First-principles data

LDA on r2SCAN+rVV10 geometries gives the short-circuited W(110)/Pca2_1-ZrO2(001)/W(110) heterostructure (8 cation planes thick, bcc W strained to fit the film, abrupt single-domain model, polarization counted from cubic fluorite, with 1/2 N added for each outermost cation at its top interface, at the bottom electrode) (remark: the same calculation in r2SCAN+rVV10 missed its lab check; includes any change in the interface's bonding) a change in the interfacial barrier EC − EF on ferroelectric switching (P away from minus toward the electrode) of -0.31 eV.
r²SCAN predicts that the W_{i} defect in hexagonal GaN (charge 0) (remark: metastable, as the same atoms form a lower defect) has a q_Bader(N) for one atom 4.2 Å from the defect center of -1.61 e and a q_Bader(N) for one atom 4.3 Å from the defect center of -1.61 e.
LAK on r2SCAN geometries predicts that an O atom (bonded to 2 In and 1 Ga; to 3 In and 1 Ga without the defect; 2.32 Å from the defect) at an O vacancy (charge +2; the missing O was bonded to 2 In and 1 Ga; nearest metals Ga at 2.1 Å, In at 2.2 Å, In at 2.3 Å, In at 3.1 Å and Zn at 3.4 Å) in amorphous InGaZnO_x (In/Ga/Zn molar ratio 3/1/1) (remark: such values missed their lab check; a learned potential made the glass) has a nuclear quadrupole coupling constant C_Q of ¹⁷O of 4.60 MHz.
collision-limit rate theory on CCSD(T)//ωB97X-D3(BJ) gives the bimolecular gas-phase exchange WH3Br2 + AlH3 → WH4Br + AlH2Br (remark: not checked against measurements; no saddle was found, and the real rate may be far lower; the pair may be trapped as a complex; strong spin-orbit coupling is left out) a log10 of an upper limit on the rate constant (cm³ molecule⁻¹ s⁻¹) at 100 °C in the high-pressure limit of -9.5, a log10 of an upper limit on the rate constant (cm³ molecule⁻¹ s⁻¹) at 200 °C in the high-pressure limit of -9.4, a log10 of an upper limit on the rate constant (cm³ molecule⁻¹ s⁻¹) at 300 °C in the high-pressure limit of -9.3 and a log10 of an upper limit on the rate constant (cm³ molecule⁻¹ s⁻¹) at 400 °C in the high-pressure limit of -9.3.